Calculated properties

r²SCAN+SOC run on intermetallic CaCuIn2 [No. 63] finished: mean density of states in a window of roughly ±0.4 eV centred on E_F = 0.307 states/eV per atom